According to PBEsol, orthorhombic ordered Ta0.5Nb0.5N [Imm2] has a longest distance from Nb to its first shell of neighbours of 2.258 Å.
According to PBE, orthorhombic ordered Zr0.125Ti0.875Si [Pmmm] has a density of states within about 0.4 eV of the Fermi level of 0.608 states/eV per atom.
At the PBEsol level, Ca4Te3Se [Pm-3m] shows an energy of formation of -1.71 eV per atom.
According to SevenNet-l3i5 (machine-learned potential), tetragonal ordered Hf0.375Ti0.625N [P-4m2] has a shear modulus (Hill average) of 130.7 GPa, a Young's modulus (Hill average) of 336.2 GPa, an energy relative to the Pmmm order of -3.874 meV/atom, a Poisson's ratio (Hill average) of 0.286, a longitudinal speed of sound in a polycrystal of 7.059 km/s and a transverse speed of sound in a polycrystal of 3.861 km/s.